Computed values

crystal  space group  system  theory  remark  CQ(¹⁴N) [MHz]  local spin population from Voronoi analysis [electrons]
wurtzite AlN  P63mc  Ge on Al's site next to Zr on Al's site, charge +1, spin 1/2, about Cs symmetry, nucleus: N with 3 Al at 1.84 to 1.88 Å and 1 Zr at 2.14 Å, 2.14 Å from the atom with the most spin  r²SCAN on HSE06 geometries  this charge is never the stable one  -0.54  0.052